Computed values

Sc₂MoFe₅B₂ [P4/mbm, tetragonal] was studied in DFT (r2SCAN), where its largest spin moment within a sphere equals 2.32 μB and its best other order less best altermagnet equals -55 meV per magnetic atom.